First-principles data

Ti-Ta-W-Mo compound TiTa₂W₂Mo₄ (space group C2/m, monoclinic), (100) surface plane, d_slab = 6.4 Å by EAM (force field) -> surface energy 2.64 J/m2
Pt-Ag compound Pt₄Ag (space group I4/m, tetragonal), (101) surface plane, d_slab = 9.9 Å by PBEsol -> surface energy 2.22 J/m2
PtPd3Te8 (space group P-3m1), (10-10) surface, 3.5 Å film by PBEsol -> surface energy 0.37 J/m2
Ag-Cu compound AgCu₄ (space group C2/m, monoclinic), (001) surface plane, d_slab = 4.1 Å by MS1 (remark: doubtful: it includes the strain energy of another functional's geometry) -> surface energy 1.68 J/m2
RbK2P (space group Fm-3m), (110) surface, 8.4 Å film by PET-MAD-S 1.6 (machine-learned potential) -> surface energy 0.34 J/m2
Fe2MnGeN (space group I4/mcm), (100) surface, 7.7 Å film by MACE-MPA-0 (machine-learned potential) (remark: not the ground state) -> surface energy 1.33 J/m2
Ag₂CaSe₄Si(100) (space group I222, orthorhombic), d_slab = 3.5 Å by SevenNet-0 (machine-learned potential) -> surface energy 0.17 J/m2
As₂Nb₅Si(101) (space group I4/mcm, tetragonal), d_slab = 11.4 Å by TM (remark: doubtful: it includes the strain energy of another functional's geometry) -> surface energy 2.21 J/m2
HfMoN2 (space group Pnma), (010) surface, 4.5 Å film by rev-vdW-DF2 (remark: doubtful: it includes the strain energy of another functional's geometry) -> surface energy 2.67 J/m2
magnesium yttrium selenide MgY₂Se₃ (space group I4/mmm, tetragonal), (100) surface plane, d_slab = 7.9 Å by PBEsol -> surface energy 0.99 J/m2
Co2Ag3Cu (space group P3m1), (11-20) surface, 8.1 Å film by HSE12s (remark: doubtful: it includes the strain energy of another functional's geometry) -> surface energy 0.89 J/m2
Ca-Bi compound Ca₂Bi₃ (space group C2/m, monoclinic), (010) surface plane, d_slab = 9.0 Å by r2SCAN -> surface energy 0.74 J/m2
zirconium selenide Zr₅Se₄ (space group I4/m, tetragonal), (110) surface plane, d_slab = 14.6 Å by HSE06 (remark: doubtful: it includes the strain energy of another functional's geometry) -> surface energy 0.53 J/m2
CeCu2Si2 (space group I4/mmm), (100) surface, 6.0 Å film by LDA (remark: doubtful: it includes the strain energy of another functional's geometry) -> surface energy 1.93 J/m2
Rh-Cu compound Rh₅Cu (space group C2/m, monoclinic), (110) surface plane, d_slab = 6.8 Å by BEEF-vdW (remark: doubtful: it includes the strain energy of another functional's geometry) -> surface energy 2.30 J/m2
Cu-Zn compound Cu₆Zn (space group R3̄, rhombohedral), (112̄0) surface plane, d_slab = 10.1 Å by LDA (remark: doubtful: it includes the strain energy of another functional's geometry) -> surface energy 1.96 J/m2
lanthanum scandium oxide LaScO₃ (space group P2₁/m, monoclinic), (001) surface plane, d_slab = 6.4 Å by HISS+SOC (remark: doubtful: it includes the strain energy of another functional's geometry) -> surface energy 0.68 J/m2
Bi₂O₆Se(110) (space group Ccce, orthorhombic), d_slab = 8.0 Å by PBEsol -> surface energy 0.30 J/m2
Mg-Au-Bi compound Mg₂Au₃Bi (space group P4/mmm, tetragonal), (101) surface plane, d_slab = 12.7 Å by r²SCAN+SOC (remark: doubtful: it includes the strain energy of another functional's geometry) -> surface energy 0.87 J/m2
Ta-Nb-Mo compound Ta₂NbMo₈ (space group C2/m, monoclinic), (001) surface plane, d_slab = 13.7 Å by r²SCAN+SOC (remark: doubtful: it includes the strain energy of another functional's geometry) -> surface energy 3.48 J/m2
lanthanum copper oxide LaCuO₃ (space group P2₁/c, monoclinic), (001) surface plane, d_slab = 12.5 Å by HISS (remark: doubtful: it includes the strain energy of another functional's geometry) -> surface energy 0.91 J/m2
Co-Ag-Cu compound Co₂Ag₂Cu (space group R3m, rhombohedral), (112̄0) surface plane, d_slab = 6.6 Å by EAM (force field) -> surface energy 1.37 J/m2
Sc-Mo compound Sc₃Mo₄ (space group I4/mmm, tetragonal), (100) surface plane, d_slab = 7.9 Å by PBEsol -> surface energy 2.32 J/m2
magnesium manganese gallium nitride Mg₂MnGaN₄ (space group Pmn2₁, orthorhombic), (010) surface plane, d_slab = 11.4 Å by PBEsol -> surface energy 1.28 J/m2
LiBeN (space group P21/c), (001) surface, 11.8 Å film by PBEsol -> surface energy 2.60 J/m2
Fe-Co-Pt compound FeCoPt (space group P6̄m2, hexagonal), (112̄0) surface plane, d_slab = 6.1 Å by r2SCAN -> surface energy 2.01 J/m2
RuFeSi (space group Cmcm), (100) surface, 5.7 Å film by PBEsol -> surface energy 2.72 J/m2
magnesium cadmium selenide MgCd₂Se₃ (space group Imm2, orthorhombic), (010) surface plane, d_slab = 12.8 Å by N12 (remark: doubtful: it includes the strain energy of another functional's geometry) -> surface energy 0.25 J/m2
magnesium zinc oxide MgZnO₂ (space group I4₁/amd, tetragonal), (001) surface plane, d_slab = 4.3 Å by PET-OMat-S (machine-learned potential) -> surface energy 0.68 J/m2
Nb-W-Mo compound NbW₃Mo₆ (space group P2₁/m, monoclinic), (010) surface plane, d_slab = 4.4 Å by HSE12s (remark: doubtful: it includes the strain energy of another functional's geometry) -> surface energy 3.32 J/m2
Y-Co-Al-Sn compound Y₃CoAl₃Sn₂ (space group P6̄2m, hexagonal), (101̄0) surface plane, d_slab = 12.4 Å by LDA (remark: doubtful: it includes the strain energy of another functional's geometry) -> surface energy 1.27 J/m2
lead telluride PbTe₂ (space group Pa3̄, cubic), (001) surface plane, d_slab = 11.4 Å by PBEsol -> surface energy 0.20 J/m2